{"formula": "BaCaAsBr", "sg": "R-3m", "xc": "DSH", "calculated lowest direct bandgap [eV]": 3.382}
{"formula": "InGa3SbAs3", "sg": "Amm2", "case": "external pressure of 0.5 GPa", "xc": "r2SCAN+D3(BJ)", "calculated lowest direct bandgap [eV]": 0.422}
{"formula": "CsHF", "sg": "C2/m", "case": "+1.5% [100] uniaxial strain", "xc": "HSE06", "calculated lowest direct bandgap [eV]": 7.331}
{"formula": "KBa2SbO5", "sg": "Immm", "case": "using the KBa2BiO5 cell parameters", "xc": "HSE06", "calculated lowest direct bandgap [eV]": 3.745}
{"formula": "MgGaAlO4", "sg": "R3m", "xc": "PBEsol", "calculated lowest direct bandgap [eV]": 3.025}
{"formula": "CBrN", "sg": "Pmmn", "case": "external pressure of 4 GPa", "xc": "r2SCAN+rVV10", "calculated lowest direct bandgap [eV]": 5.100}
{"formula": "wurtzite ZnSe", "sg": "P63mc", "xc": "HSEsol", "calculated lowest direct bandgap [eV]": 2.317, "measured": "band gap 2.8 eV (wurtzite)"}
{"formula": "BaWSe4", "sg": "I4_1/amd", "case": "-2% biaxial strain parallel to (001)", "xc": "DD-RSH-CAM", "calculated lowest direct bandgap [eV]": 2.126}
{"formula": "Li2Cd2PAs", "sg": "R3m", "xc": "HSE06", "calculated lowest direct bandgap [eV]": 1.019}
{"formula": "CsYHgF6", "sg": "P312", "case": "under uniaxial strain of +2% in the [0001] direction, other dimensions fixed", "xc": "PBEsol", "calculated lowest direct bandgap [eV]": 3.445}
{"formula": "Cs2NaAsBr2Cl4", "sg": "I4/mmm", "xc": "DD-r2SCANH", "calculated lowest direct bandgap [eV]": 5.014}
{"formula": "SiGeCl4", "sg": "Pmn2_1", "case": "+3% biaxial strain parallel to (100)", "xc": "mTASK", "calculated lowest direct bandgap [eV]": 3.271}
{"formula": "NaBiHf2O6", "sg": "Imm2", "case": "-2% [001] uniaxial strain", "xc": "r2SCAN", "calculated lowest direct bandgap [eV]": 3.678}
{"formula": "ScAlTa2O8", "sg": "Imm2", "xc": "MS1", "calculated lowest direct bandgap [eV]": 3.132}
{"formula": "CsGeSbI6", "sg": "P312", "case": "external pressure of 2 GPa", "xc": "HSE06", "calculated lowest direct bandgap [eV]": 2.820}
{"formula": "β-gallium sesquioxide", "sg": "C2/m", "case": "external pressure of 15 GPa", "xc": "RS-DDH", "calculated lowest direct bandgap [eV]": 5.480, "measured": "Ga2O3 (β, C2/m) at ambient pressure: smallest direct gap 4.9 eV (ARPES)"}
{"formula": "Na2Al2STeSe2", "sg": "C2", "xc": "vdW-DF-cx", "calculated lowest direct bandgap [eV]": 2.752}
{"formula": "MgCd3Se4", "sg": "P-43m", "xc": "AM05", "calculated lowest direct bandgap [eV]": 1.057}
{"formula": "tetragonal BaPbO3", "sg": "I4/mcm", "xc": "PBE0", "calculated lowest direct bandgap [eV]": 1.024}
{"formula": "lutetium orthoborate", "sg": "Pmmn", "xc": "LDA", "calculated lowest direct bandgap [eV]": 3.738}
{"formula": "CdMg4S4Se", "sg": "I-4m2", "xc": "HSE06", "calculated lowest direct bandgap [eV]": 3.597}
{"formula": "rhombohedral barium metatitanate", "sg": "R3m", "case": "+2.4% biaxial strain parallel to (0001)", "xc": "r2SCANh", "calculated lowest direct bandgap [eV]": 4.316, "measured": "unstrained BaTiO3 (P4mm): smallest direct gap 3.05 eV (298 K, optical absorption)"}
{"formula": "Sc2CF2", "sg": "P-3m1", "xc": "DD-RSH-CAM", "calculated lowest direct bandgap [eV]": 2.789}
{"formula": "Li2BeSnS4", "sg": "I-4", "xc": "PBEsol", "calculated lowest direct bandgap [eV]": 2.487}